First-principles data

Task: estimate the ωB97M-V/SMD//B3LYP-D4 result for the cleavage of the Si–N bond of the silicon nitride cluster model Si(OH)3-NHSiF3 by HF in aqueous solution (extra explicit waters: 3, etchant: 1 M, mechanism: associative) (remark: this method missed its lab check; in ωB97M-V/SMD it lies below a neighboring minimum, so is no barrier from that side).
Answer: relative Gibbs energy of TS3 (Si-N scission, 25 °C, separated reactants = 0) 8.2 kJ/mol

Q: What does PBE0-D3(BJ)/SMD//B3LYP-D4 give for the aqueous cleavage of the Si-N bond of Si(CH3)(NH2)2-NHSiH3 (a cluster model of SiCN) by F⁻ (3 further explicit waters, etchant at 1 mol/L, associative path) (remark: this method missed its lab check; in ωB97M-V/SMD it lies below a neighboring minimum, so is no barrier from that side)?
A: The relative Gibbs energy of TS3 (Si-N scission, 25 °C, separated reactants = 0) is 75.3 kJ/mol.

Task: estimate the ωB97M-V/C-PCM//B3LYP-D4 result for OH⁻ attack on SiH2(SiH3)-H (a cluster representing silicon) with Si–H cleavage in water (extra explicit waters: 3, etchant: 1 M, mechanism: associative) (remark: this method missed its lab check; in ωB97M-V/SMD it lies below a neighboring minimum, so is no barrier from that side).
Answer: Gibbs free energy of TS3 (H transfer) relative to the separated reactants at 25 °C 51.7 kJ/mol

Task: estimate the DLPNO-CCSD(T)/CBS//B3LYP-D4 plus ωB97M-V/SMD solvation result for the aqueous cleavage of the Si-O bond of SiF3-OSi(OH)3 (a cluster model of SiO2) by HF2⁻ (3 further explicit waters, etchant at 1 mol/L, associative path) (remark: this method missed its lab check; in ωB97M-V/SMD it lies below a neighboring minimum, so is no barrier from that side).
Answer: Gibbs free energy of TS3 (H transfer) relative to the separated reactants at 25 °C -36.0 kJ/mol